Task: estimate the scalar-relativistic r2SCAN result for the isolated neutral Na–Ga diatomic system (most stable electronic state found within the spin-unrestricted approach).
Answer: mean-square total spin ⟨S²⟩ at a distance of 1.6 Å 2.01, mean-square total spin ⟨S²⟩ at a distance of 1.8 Å 2.01, mean-square total spin ⟨S²⟩ at a distance of 2 Å 2.01, mean-square total spin ⟨S²⟩ at a distance of 2.2 Å 2.01, mean-square total spin ⟨S²⟩ at a distance of 2.4 Å 2.01 and mean-square total spin ⟨S²⟩ at a distance of 2.6 Å 2.01

Q: What does r2SCAN give for an unsupported (0001) film with a thickness of 0.44 nm, made of hexagonal tantalum disilicide (space group P6222) (2-layer slab)?
A: The optimized spacing between layers 1 and 2, counted from the top surface is 2.165 Å.

Q: What does ωB97X-D3(BJ) give for gaseous Ti(SiCl3)Cl3⁻ (doublet, anion of: trichloro(trichlorosilyl)titanium)?
A: The charge on the Ti atom from Hirshfeld population analysis (HPA) is 0.23 e, the Hirshfeld charge on the trichlorosilyl ligand is -0.41 e, the lowest partial atomic charge (Hirshfeld) on a lone chlorine attached to the central titanium is -0.29 e, the highest Hirshfeld (stockholder) charge on a single-atom chlorine ligand of the titanium center is -0.24 e, the Hirshfeld atomic spin population of titanium is 0.90 and the Hirshfeld spin population on the trichlorosilyl ligand is 0.03.

Q: What does r2SCAN+rVV10//rev-vdW-DF2 give for the reaction CCHO* → HCO* + C* on Ir(111) (remark: the same calculation in rev-vdW-DF2 missed its lab check)?
A: The reaction barrier measured from the adsorbed reactant is 0.54 eV.